Simulation summary

According to r2SCAN, a Ga atom (bonded to 4 O; 3.48 Å from the defect) at an O vacancy (charge 0; the missing O was bonded to 1 In, 1 Ga and 1 Zn; nearest metals Zn at 1.3 Å, Ga at 2.0 Å, In at 2.4 Å, Ga at 3.2 Å and Ga at 3.5 Å) in amorphous InGaZnO4 (cooled at 270 K/ps) (remark: such values missed their lab check; a learned potential made the glass) has a ⁷¹Ga quadrupolar coupling constant C_Q of -22.2 MHz and an EFG asymmetry parameter η of 0.62.